First-principles data

InAlO3 [C2/m]; DFT-LDA (remark: doubtful: it includes the strain energy of another functional's geometry); E_form: -2.60 eV per atom
In3Al3AsSb5 [Pmm2]; r2SCAN meta-GGA; unit-cell parameter a: 4.433 angstrom; b: 4.448 angstrom; lattice constant c: 18.86 angstrom
B1 ZrN, (001) surface plane, 13.8 Å thick film; DFT (PBE); density of states within about 0.2 eV of the Fermi energy: 0.310 states/eV per atom
AuCuSn2 [P-3m1], (10-10) surface, 3.7 Å film; rev-vdW-DF2; density of states within about 0.2 eV of the Fermi energy: 0.567 states/eV per atom
WMoSSe3 [Pmn21], sheet, 2 layers; PET-OMat-S+D3(BJ) (machine-learned potential); energy of cleavage: 0.56 J/m2
ordered W0.5Mo0.5O3 [P4mm]; AM05 (remark: doubtful); computed largest eigenvalue gap in the neighborhood of the Fermi level: 0.269 eV
1T-HfSe2 [P-3m1]; HSE06@PBE; computed band-gap energy: 1.01 eV; vs lab value: band gap 1.13 eV
α-CuInSe2; DFT (PBEsol); unit-cell parameter a: 5.774 angstrom; lattice constant c: 11.59 angstrom; vs lab value: a = 5.782, c = 11.62 Å (tetragonal)